Simulation summary

Task: estimate the LC-ωPBE-D3(BJ)/SMD//B3LYP-D4 with no outer waters result for the aqueous conversion of [Y(C2HO4)(H2O)6]²⁺ (square antiprismatic, singlet, ligand bound by 2 carboxyl O, protonated at carboxyl O) to [Y(C2HO4)(H2O)8]²⁺ (capped square antiprismatic, singlet, ligand bound by 1 carboxyl O, protonated at carboxyl O) (balanced by liquid water; ligand, in any protonation state: oxalate) (remark: not checked against measurements).
Answer: standard Gibbs energy change (ΔG°, 25 °C) 35.2 kJ mol⁻¹

Q: What does PBE0-D3(BJ)/SMD//B3LYP-D4 with no outer waters give for the aqueous conversion of [Ba(C5H7O2)(H2O)7]⁺ (distorted capped square antiprismatic, singlet, ligand bound by 2 carbonyl O) to [Ba(C5H7O2)(H2O)6]⁺ (dodecahedral, singlet, ligand bound by 2 carbonyl O) (balanced by liquid water; ligand, in any protonation state: acetylacetonate) (remark: not checked against measurements)?
A: The standard Gibbs energy change (ΔG°, 25 °C) is -7.4 kJ mol⁻¹.

Task: estimate the ωB97M-V/SMD//B3LYP-D4 with no outer waters result for the aqueous conversion of [Ce(C4H5O6)(H2O)6]³⁺ (dodecahedral, singlet, ligand bound by 1 alcohol O and 1 carboxyl O, protonated at alcohol O and carboxyl O ×2) to [Ce(C4H5O6)(H2O)7]³⁺ (tricapped trigonal prismatic, singlet, ligand bound by 1 alcohol O and 1 carboxyl O, protonated at alcohol O and carboxyl O ×2) (balanced by liquid water; ligand, in any protonation state: L-tartrate) (remark: not checked against measurements).
Answer: standard Gibbs energy change (ΔG°, 25 °C) -0.2 kJ mol⁻¹

Task: estimate the r2SCAN-D4/SMD//B3LYP-D4 with no outer waters result for the aqueous conversion of [NbO(C2H3O2)(C2H4O2)(OH)2(H2O)] (distorted octahedral, singlet, ligand bound by 2 carboxyl O, protonated at carboxyl O) to [Nb(C2H3O2)2(OH)3] (pentagonal bipyramidal, singlet, ligand bound by 4 carboxyl O) (balanced by liquid water; ligand, in any protonation state: acetate) (remark: not checked against measurements).
Answer: standard Gibbs energy change (ΔG°, 25 °C) -6.1 kJ mol⁻¹

Task: estimate the r2SCAN-D4/SMD//B3LYP-D4 with no outer waters result for the aqueous conversion of [Bi(C2H3N3)2(H2O)6]³⁺ (square antiprismatic, singlet, ligand bound by 2 ring N, protonated at ring N ×2) to [Bi(C2H3N3)2(H2O)5]³⁺ (pentagonal bipyramidal, singlet, ligand bound by 2 ring N, protonated at ring N ×2) (balanced by liquid water; ligand, in any protonation state: 1,2,4-triazole) (remark: not checked against measurements).
Answer: standard Gibbs energy change (ΔG°, 25 °C) 9.9 kJ mol⁻¹

Task: estimate the r2SCAN-D4/SMD//B3LYP-D4 with no outer waters result for the aqueous conversion of [Sc(C2H5O7P2)(H2O)4] (pentagonal bipyramidal, singlet, ligand bound by 3 phosphoryl O, protonated at alcohol O and phosphoryl O) to [Sc(C2H5O7P2)(H2O)6] (square antiprismatic, singlet, ligand bound by 2 phosphoryl O, protonated at alcohol O and phosphoryl O) (balanced by liquid water; ligand, in any protonation state: 1-hydroxyethane-1,1-diphosphonate) (remark: not checked against measurements).
Answer: standard Gibbs energy change (ΔG°, 25 °C) 15.0 kJ mol⁻¹

Q: What does PBE0-D3(BJ)/SMD//B3LYP-D4 with no outer waters give for the aqueous conversion of [Ru(C2H7NO)(OH)(H2O)4]⁺ (octahedral, singlet, ligand bound by 1 amine N, protonated at alcohol O) to [Ru(C2H7NO)(OH)(H2O)3]⁺ (octahedral, singlet, ligand bound by 1 alcohol OH and 1 amine N, protonated at coordinated alcohol O) (balanced by liquid water; ligand, in any protonation state: ethanolamine) (remark: not checked against measurements)?
A: The standard Gibbs energy change (ΔG°, 25 °C) is -0.8 kJ mol⁻¹.

Q: What does PBE0-D3(BJ)/SMD//B3LYP-D4 with no outer waters give for the aqueous conversion of [Ba(C6H4O2)(H2O)6] (distorted dodecahedral, singlet, ligand bound by 2 phenolic O) to [Ba(C6H4O2)(H2O)5] (capped trigonal prismatic, singlet, ligand bound by 2 phenolic O) (balanced by liquid water; ligand, in any protonation state: catecholate) (remark: not checked against measurements)?
A: The standard Gibbs energy change (ΔG°, 25 °C) is -5.4 kJ mol⁻¹.

Q: What does ωB97M-V/SMD//B3LYP-D4 with no outer waters give for the aqueous conversion of [VO(C2H4NO2)(H2O)3]⁺ (distorted octahedral, doublet, ligand bound by 1 amine N and 1 carboxyl O) to [VO(C2H5NO2)(OH)(H2O)3]⁺ (octahedral, doublet, ligand bound by 1 carboxyl O, protonated at amine N) (balanced by liquid water; ligand, in any protonation state: glycinate) (remark: not checked against measurements)?
A: The standard Gibbs energy change (ΔG°, 25 °C) is 23.4 kJ mol⁻¹.

Q: What does LC-ωPBE-D3(BJ)/SMD//B3LYP-D4 with no outer waters give for the aqueous conversion of [WO2(C2H3O2)(OH)(H2O)2] (distorted octahedral, singlet, ligand bound by 1 carboxyl O) to [WO2(C2H4O2)(OH)2(H2O)] (octahedral, singlet, ligand bound by 1 carboxyl O, protonated at carboxyl O) (balanced by liquid water; ligand, in any protonation state: acetate) (remark: not checked against measurements)?
A: The standard Gibbs energy change (ΔG°, 25 °C) is -4.7 kJ mol⁻¹.

Q: What does r2SCAN-D4/SMD//B3LYP-D4 with no outer waters give for the aqueous conversion of [Zn(C6H18N4)(H2O)2]²⁺ (distorted octahedral, singlet, ligand bound by 4 amine N) to [Zn(C6H18N4)(H2O)]²⁺ (trigonal bipyramidal, singlet, ligand bound by 4 amine N) (balanced by liquid water; ligand, in any protonation state: triethylenetetramine) (remark: not checked against measurements)?
A: The standard Gibbs energy change (ΔG°, 25 °C) is -8.3 kJ mol⁻¹.

Task: estimate the PBE0-D3(BJ)/SMD//B3LYP-D4 with no outer waters result for the aqueous conversion of [WO(C6H4O2)2(OH)]⁻ (distorted octahedral, singlet, ligand bound by 4 phenolic O) to [WO2(C6H4O2)(C6H5O2)(H2O)]⁻ (octahedral, singlet, ligand bound by 3 phenolic O, protonated at phenolic O) (balanced by liquid water; ligand, in any protonation state: catecholate) (remark: not checked against measurements).
Answer: standard Gibbs energy change (ΔG°, 25 °C) 13.0 kJ mol⁻¹

Q: What does r2SCAN-D4/SMD//B3LYP-D4 with no outer waters give for the aqueous conversion of [Zr(C5H8NO2)(OH)3(H2O)] (distorted octahedral, singlet, ligand bound by 1 amine N and 1 carboxyl O) to [Zr(C5H8NO2)(OH)3(H2O)2] (pentagonal bipyramidal, singlet, ligand bound by 1 amine N and 1 carboxyl O) (balanced by liquid water; ligand, in any protonation state: L-prolinate) (remark: not checked against measurements)?
A: The standard Gibbs energy change (ΔG°, 25 °C) is 25.4 kJ mol⁻¹.

Task: estimate the PBE0-D3(BJ)/SMD//B3LYP-D4 with no outer waters result for the aqueous conversion of [Co(C6H15NO3)(H2O)2]²⁺ (distorted octahedral, quartet, ligand bound by 3 alcohol OH and 1 amine N, protonated at coordinated alcohol O ×3) to [Co(C6H15NO3)(H2O)5]²⁺ (octahedral, quartet, ligand bound by 1 alcohol O, protonated at alcohol O ×2 and amine N) (balanced by liquid water; ligand, in any protonation state: triethanolamine) (remark: not checked against measurements).
Answer: standard Gibbs energy change (ΔG°, 25 °C) 38.4 kJ mol⁻¹

Task: estimate the r2SCAN-D4/SMD//B3LYP-D4 with no outer waters result for the aqueous conversion of [Bi(NO3)2(H2O)4]⁺ (distorted dodecahedral, singlet, ligand bound by 4 O) to [Bi(NO3)2(H2O)5]⁺ (dodecahedral, singlet, ligand bound by 3 O) (balanced by liquid water; ligand, in any protonation state: nitrate) (remark: not checked against measurements).
Answer: standard Gibbs energy change (ΔG°, 25 °C) 4.1 kJ mol⁻¹

Q: What does PBE0-D3(BJ)/SMD//B3LYP-D4 with no outer waters give for the aqueous conversion of [Fe(CN)2(H2O)4]⁺ (octahedral, doublet, ligand bound by 2 C) to [Fe(CN)(HCN)(OH)(H2O)3]⁺ (octahedral, sextet, ligand bound by 1 C and 1 N, protonated at C) (balanced by liquid water; ligand, in any protonation state: cyanide) (remark: not checked against measurements)?
A: The standard Gibbs energy change (ΔG°, 25 °C) is -38.3 kJ mol⁻¹.

Q: What does r2SCAN-D4/SMD//B3LYP-D4 with no outer waters give for the aqueous conversion of [Ce(C2O4)2(H2O)5] (capped square antiprismatic, singlet, ligand bound by 4 carboxyl O) to [Ce(C2O4)2(H2O)4] (square antiprismatic, singlet, ligand bound by 4 carboxyl O) (balanced by liquid water; ligand, in any protonation state: oxalate) (remark: not checked against measurements)?
A: The standard Gibbs energy change (ΔG°, 25 °C) is -2.4 kJ mol⁻¹.

Q: What does r2SCAN-D4/SMD//B3LYP-D4 with no outer waters give for the aqueous conversion of [Ce(C6H6O7)(H2O)6]⁺ (capped square antiprismatic, doublet, ligand bound by 1 alcohol OH and 2 carboxyl O, protonated at carboxyl O and coordinated alcohol O) to [Ce(C6H6O7)(H2O)5]⁺ (dodecahedral, doublet, ligand bound by 1 alcohol OH and 2 carboxyl O, protonated at carboxyl O and coordinated alcohol O) (balanced by liquid water; ligand, in any protonation state: citrate) (remark: not checked against measurements; Ce's f orbital was held fixed, which can move it by several kJ/mol)?
A: The standard Gibbs energy change (ΔG°, 25 °C) is -0.9 kJ mol⁻¹.

Task: estimate the ωB97M-V/SMD//B3LYP-D4 with no outer waters result for the aqueous conversion of [Ca(C3H2O4)(OH)(H2O)5]⁻ (capped trigonal prismatic, singlet, ligand bound by 1 carboxyl O) to [Ca(C3H2O4)(OH)(H2O)4]⁻ (octahedral, singlet, ligand bound by 1 carboxyl O) (balanced by liquid water; ligand, in any protonation state: malonate) (remark: not checked against measurements).
Answer: standard Gibbs energy change (ΔG°, 25 °C) -9.1 kJ mol⁻¹

Task: estimate the LC-ωPBE-D3(BJ)/SMD//B3LYP-D4 with no outer waters result for the aqueous conversion of [Ce(C7H5O2)(H2O)7]²⁺ (capped square antiprismatic, doublet, ligand bound by 2 carboxyl O) to [Ce(C7H5O2)(H2O)8]²⁺ (tricapped trigonal prismatic, doublet, ligand bound by 1 carboxyl O) (balanced by liquid water; ligand, in any protonation state: benzoate) (remark: not checked against measurements).
Answer: standard Gibbs energy change (ΔG°, 25 °C) 9.5 kJ mol⁻¹

Q: What does r2SCAN-D4/SMD//B3LYP-D4 with no outer waters give for the aqueous conversion of [Mn(C2O4)2(H2O)2]²⁻ (distorted octahedral, sextet, ligand bound by 4 carboxyl O) to [Mn(C2O4)2(H2O)]²⁻ (trigonal bipyramidal, sextet, ligand bound by 4 carboxyl O) (balanced by liquid water; ligand, in any protonation state: oxalate) (remark: not checked against measurements)?
A: The standard Gibbs energy change (ΔG°, 25 °C) is 1.6 kJ mol⁻¹.

Task: estimate the PBE0-D3(BJ)/SMD//B3LYP-D4 with no outer waters result for the aqueous conversion of [Hf(C2H2O3)(H2O)6]²⁺ (dodecahedral, singlet, ligand bound by 1 alcohol O and 1 carboxyl O) to [Hf(C2H3O3)(OH)(H2O)5]²⁺ (dodecahedral, singlet, ligand bound by 1 alcohol OH and 1 carboxyl O, protonated at coordinated alcohol O) (balanced by liquid water; ligand, in any protonation state: glycolate) (remark: not checked against measurements).
Answer: standard Gibbs energy change (ΔG°, 25 °C) 5.7 kJ mol⁻¹

Task: estimate the ωB97M-V/SMD//B3LYP-D4 with 12 explicit outer waters and a learned potential's vibrations result for the aqueous conversion of [Ni(HO2)(H2O)5]²⁺ (octahedral, quartet, ligand bound by 1 O, protonated at O) to [Ni(HO2)(H2O)5]²⁺ (octahedral, doublet, ligand bound by 1 O, protonated at O) (ligand, in any protonation state: peroxide) (remark: not checked against measurements; unsure by about 10 kJ/mol; a ligand is largely a radical, so the oxidation state is only formal).
Answer: standard Gibbs energy change (ΔG°, 25 °C) 19.0 kJ mol⁻¹

Q: What does r2SCAN-D4/SMD//B3LYP-D4 with no outer waters give for the aqueous conversion of [Pb(CH2N5)(OH)(H2O)3] (roughly square pyramidal, singlet, ligand bound by 1 ring N) to [Pb(CH2N5)(OH)(H2O)] (trigonal pyramidal, singlet, ligand bound by 1 ring N) (balanced by liquid water; ligand, in any protonation state: 5-aminotetrazolate) (remark: not checked against measurements)?
A: The standard Gibbs energy change (ΔG°, 25 °C) is -4.1 kJ mol⁻¹.

Q: What does r2SCAN-D4/SMD//B3LYP-D4 with no outer waters give for the aqueous conversion of [Ba(C4H4O6)(H2O)6] (distorted tricapped trigonal prismatic, singlet, ligand bound by 2 alcohol OH and 1 carboxyl O, protonated at coordinated alcohol O ×2) to [Ba(C4H4O6)(H2O)5] (dodecahedral, singlet, ligand bound by 2 alcohol OH and 1 carboxyl O, protonated at coordinated alcohol O ×2) (balanced by liquid water; ligand, in any protonation state: L-tartrate) (remark: not checked against measurements)?
A: The standard Gibbs energy change (ΔG°, 25 °C) is -0.4 kJ mol⁻¹.

Q: What does ωB97M-V/SMD//B3LYP-D4 with no outer waters give for the aqueous conversion of [Ce(C2H7O7P2)(H2O)7]³⁺ (tricapped trigonal prismatic, singlet, ligand bound by 2 phosphoryl O, protonated at alcohol O and phosphoryl O ×3) to [Ce(C2H7O7P2)(H2O)8]³⁺ (capped square antiprismatic, singlet, ligand bound by 1 phosphoryl O, protonated at alcohol O and phosphoryl O ×3) (balanced by liquid water; ligand, in any protonation state: 1-hydroxyethane-1,1-diphosphonate) (remark: not checked against measurements)?
A: The standard Gibbs energy change (ΔG°, 25 °C) is 26.2 kJ mol⁻¹.

Q: What does ωB97M-V/SMD//B3LYP-D4 with 12 explicit outer waters and a learned potential's vibrations give for the aqueous conversion of [Hf(C4H3O5)(OH)(H2O)3] (capped octahedral, singlet, ligand bound by 1 alcohol O and 2 carboxyl O) to [Hf(C4H4O5)(OH)2(H2O)3] (dodecahedral, singlet, ligand bound by 1 alcohol OH and 2 carboxyl O, protonated at coordinated alcohol O) (balanced by liquid water; ligand, in any protonation state: L-malate) (remark: not checked against measurements; unsure by about 10 kJ/mol)?
A: The standard Gibbs energy change (ΔG°, 25 °C) is 23.0 kJ mol⁻¹.

Q: What does ωB97M-V/SMD//B3LYP-D4 with no outer waters give for the aqueous conversion of [Cu(C9H6NO)(H2O)4]⁺ (octahedral, doublet, ligand bound by 1 phenolic O and 1 ring N) to [Cu(C9H6NO)(H2O)2]⁺ (square planar, doublet, ligand bound by 1 phenolic O and 1 ring N) (balanced by liquid water; ligand, in any protonation state: 8-hydroxyquinolinate) (remark: not checked against measurements)?
A: The standard Gibbs energy change (ΔG°, 25 °C) is 5.8 kJ mol⁻¹.

Task: estimate the ωB97M-V/SMD//B3LYP-D4 with no outer waters result for the aqueous conversion of [LaBr(H2O)7]²⁺ (square antiprismatic, singlet) to [LaBr(H2O)9]²⁺ (bicapped square antiprismatic, singlet) (balanced by liquid water) (remark: not checked against measurements).
Answer: standard Gibbs energy change (ΔG°, 25 °C) 15.0 kJ mol⁻¹

Task: estimate the r2SCAN-D4/SMD//B3LYP-D4 with no outer waters result for the aqueous conversion of [Zr(C4H2O4)(OH)2(H2O)2] (distorted octahedral, singlet, ligand bound by 2 carboxyl O) to [Zr(C4H2O4)(OH)2(H2O)5] (square antiprismatic, singlet, ligand bound by 1 carboxyl O) (balanced by liquid water; ligand, in any protonation state: maleate) (remark: not checked against measurements).
Answer: standard Gibbs energy change (ΔG°, 25 °C) 33.1 kJ mol⁻¹

Q: What does r2SCAN-D4/SMD//B3LYP-D4 with no outer waters give for the aqueous conversion of [Ge(HPO4)(H2PO4)(OH)3(H2O)]²⁻ (octahedral, singlet, ligand bound by 2 phosphoryl O, protonated at phosphoryl O ×3) to [Ge(HPO4)2(OH)2]²⁻ (tetrahedral, singlet, ligand bound by 2 phosphoryl O, protonated at phosphoryl O ×2) (balanced by liquid water; ligand, in any protonation state: phosphate) (remark: not checked against measurements)?
A: The standard Gibbs energy change (ΔG°, 25 °C) is -3.7 kJ mol⁻¹.

Task: estimate the PBE0-D3(BJ)/SMD//B3LYP-D4 with no outer waters result for the aqueous conversion of [Fe(C6H5O2)(H2O)4]⁺ (octahedral, quintet, ligand bound by 1 phenolic O and 1 phenolic OH, protonated at coordinated phenolic O) to [Fe(C6H5O2)(H2O)5]⁺ (octahedral, quintet, ligand bound by 1 phenolic O, protonated at phenolic O) (balanced by liquid water; ligand, in any protonation state: catecholate) (remark: not checked against measurements).
Answer: standard Gibbs energy change (ΔG°, 25 °C) 8.1 kJ mol⁻¹